DFT results

When an O vacancy with added 2 F near the interface of amorphous HfO2 on amorphous In3GaZn2O8 (2.9 Å into the amorphous In3GaZn2O8 from interface 1) is calculated with HISS (remark: one site in one model; includes a wider rearrangement of the stack; a lower structure may be missing; not checked against measurements), the binding energy (positive if bound) relative to 2 free F atoms (Fermi level at the VBM of amorphous In3GaZn2O8) is 3.65 eV and the binding energy (positive if bound) relative to 2 free F atoms (Fermi level at mid-gap of amorphous In3GaZn2O8) is 6.84 eV.
We ran hybrid DFT (HSE06) on missing O atom with 2 F atoms added, near the boundary of amorphous SiO2 on amorphous InGaZnO4 (2.2 Å from interface 1 on the amorphous InGaZnO4 side) (remark: one site in one model; a lower structure may be missing; not checked against measurements) and found that its binding energy (positive if bound) relative to 2 free F atoms (Fermi level at the VBM of amorphous InGaZnO4) is 3.98 eV and its binding energy (positive if bound) relative to 2 free F atoms (Fermi level at mid-gap of amorphous InGaZnO4) is 6.61 eV.
We ran HISS on an O vacancy with added 2 F near the interface of amorphous Al2O3 on β-Ga2O3(-201) (1.1 Å from interface 1 on the amorphous Al2O3 side) (remark: one site in one model; a lower structure may be missing; not checked against measurements) and found that its binding energy (positive if bound) relative to 2 free F atoms (Fermi level at the VBM of β-Ga2O3) is 3.02 eV and its binding energy (positive if bound) relative to 2 free F atoms (Fermi level at mid-gap of β-Ga2O3) is 8.38 eV.
We ran DFT (r2SCAN) on an O vacancy with added 2 F near the interface of amorphous Al2O3 on amorphous In3GaZn2O8 (5.2 Å into the amorphous Al2O3 from interface 1) (remark: one site in one model; a nearby site is lower; a lower state of another sort isn't counted; a lower structure may be missing; not checked against measurements) and found that its binding energy (positive if bound) relative to 2 free F atoms (Fermi level at the VBM of amorphous In3GaZn2O8) is 7.31 eV, its binding energy (positive if bound) relative to 2 free F atoms (Fermi level at mid-gap of amorphous In3GaZn2O8) is 8.49 eV and its binding energy (positive if bound) relative to 2 free F atoms (Fermi level at the CBM of amorphous In3GaZn2O8) is 9.67 eV.
When an O vacancy with added 2 F near the interface of Al2O3 on GaN(0001) (Ga-face (0001) GaN/a-Al2O3 interface 1, 0.8 Å into the Al2O3) is calculated with hybrid DFT (HSE06) (remark: one site in one model; not checked against measurements), the binding energy (positive if bound) relative to 2 free F atoms (charge 0 before and after) is 10.33 eV and the binding energy (positive if bound) relative to 2 free F atoms (Fermi level at the CBM of GaN) is 10.33 eV.
When an O vacancy with added 2 F near the interface of amorphous HfO2 on monolayer WSe2 (2.0 Å from interface 1 on the amorphous HfO2 side) is calculated with r2SCAN+rVV10 (remark: one site in one model; the defect moves or rebonds away from this site; includes a wider rearrangement of the stack; a lower structure may be missing; not checked against measurements), the binding energy (positive if bound) relative to 2 free F atoms (Fermi level at the VBM of monolayer WSe2) is 10.40 eV, the binding energy (positive if bound) relative to 2 free F atoms (Fermi level at mid-gap of monolayer WSe2) is 11.81 eV and the binding energy (positive if bound) relative to 2 free F atoms (Fermi level at the CBM of monolayer WSe2) is 13.22 eV.
When an O vacancy with added 2 F near the interface of orthorhombic Hf0.5Zr0.5O2(100) on amorphous SiO2 (in o-Hf0.5Zr0.5O2, 0.3 Å away from interface 1) is calculated with hybrid DFT (HSE06) (remark: one site in one model; not checked against measurements), the binding energy (positive if bound) relative to 2 free F atoms (charge +1 before and after) is 8.47 eV, the binding energy (positive if bound) relative to 2 free F atoms (charge 0 before and after) is 10.43 eV, the binding energy (positive if bound) relative to 2 free F atoms (Fermi level at mid-gap of orthorhombic Hf0.5Zr0.5O2) is 8.29 eV and the binding energy (positive if bound) relative to 2 free F atoms (Fermi level at the CBM of orthorhombic Hf0.5Zr0.5O2) is 9.37 eV.
We ran HISS on missing O atom with 2 F atoms added, near the boundary of amorphous HfO2 on amorphous InGaZnO4 (0.0 Å from interface 1 on the amorphous HfO2 side) (remark: one site in one model; includes a wider rearrangement of the stack; a lower structure may be missing; not checked against measurements) and found that its binding energy (positive if bound) relative to 2 free F atoms (charge +2 before and after) is 5.86 eV, its binding energy (positive if bound) relative to 2 free F atoms (Fermi level at the VBM of amorphous InGaZnO4) is 5.86 eV, its binding energy (positive if bound) relative to 2 free F atoms (Fermi level at mid-gap of amorphous InGaZnO4) is 5.86 eV and its binding energy (positive if bound) relative to 2 free F atoms (Fermi level at the CBM of amorphous InGaZnO4) is 8.65 eV.
We ran HISS on an O vacancy with added 2 F near the interface of amorphous HfO2 on amorphous InGa3Zn2O8 (2.5 Å into the amorphous InGa3Zn2O8 from interface 1) (remark: one site in one model; not checked against measurements) and found that its binding energy (positive if bound) relative to 2 free F atoms (charge 0 before and after) is 9.02 eV and its binding energy (positive if bound) relative to 2 free F atoms (Fermi level at the CBM of amorphous InGa3Zn2O8) is 9.02 eV.
When missing O atom with 2 F atoms added, near the boundary of amorphous Al2O3 on amorphous InGaZn4O7 (5.2 Å from interface 1 on the amorphous Al2O3 side) is calculated with DFT (r2SCAN) (remark: one site in one model; includes a wider rearrangement of the stack; not checked against measurements), the binding energy (positive if bound) relative to 2 free F atoms (charge 0 before and after) is 12.29 eV.
When an O vacancy with added 2 F near the interface of amorphous HfO2 on amorphous InGaZn4O7 (1.8 Å into the amorphous InGaZn4O7 from interface 1) is calculated with hybrid DFT (HSE06) (remark: one site in one model; a lower structure may be missing; not checked against measurements), the binding energy (positive if bound) relative to 2 free F atoms (Fermi level at the VBM of amorphous InGaZn4O7) is 2.85 eV, the binding energy (positive if bound) relative to 2 free F atoms (Fermi level at mid-gap of amorphous InGaZn4O7) is 5.32 eV and the binding energy (positive if bound) relative to 2 free F atoms (Fermi level at the CBM of amorphous InGaZn4O7) is 7.79 eV.
We ran hybrid DFT (HSE06) on missing O atom with 2 F atoms added, near the boundary of amorphous Al2O3 on amorphous InGaZnO4 (2.0 Å from interface 1 on the amorphous Al2O3 side) (remark: one site in one model; a lower structure may be missing; not checked against measurements) and found that its binding energy (positive if bound) relative to 2 free F atoms (Fermi level at the VBM of amorphous InGaZnO4) is 4.43 eV, its binding energy (positive if bound) relative to 2 free F atoms (Fermi level at mid-gap of amorphous InGaZnO4) is 7.05 eV and its binding energy (positive if bound) relative to 2 free F atoms (Fermi level at the CBM of amorphous InGaZnO4) is 9.68 eV.
We ran DFT (r2SCAN) on a V_O–2F complex near the a-Al2O3/bixbyite In2O3(001) interface (1.9 Å from interface 1 on the amorphous Al2O3 side) (remark: one site in one model; includes a wider rearrangement of the stack; a lower structure may be missing; not checked against measurements) and found that its binding energy (positive if bound) relative to 2 free F atoms (Fermi level at the VBM of bixbyite In2O3) is 5.19 eV, its binding energy (positive if bound) relative to 2 free F atoms (Fermi level at mid-gap of bixbyite In2O3) is 6.85 eV and its binding energy (positive if bound) relative to 2 free F atoms (Fermi level at the CBM of bixbyite In2O3) is 8.52 eV.
We ran HISS on a regular Si-Si bond with added 2 F near the interface of SiO2 on Si(001) (0.2 Å from interface 2 on the amorphous SiO2 side) (remark: one site in one model; not checked against measurements) and found that its binding energy (positive if bound) relative to 2 free F atoms (charge 0 before and after) is 9.00 eV, its binding energy (positive if bound) relative to 2 free F atoms (Fermi level at the VBM of Si) is 9.00 eV, its binding energy (positive if bound) relative to 2 free F atoms (Fermi level at mid-gap of Si) is 9.00 eV and its binding energy (positive if bound) relative to 2 free F atoms (Fermi level at the CBM of Si) is 9.00 eV.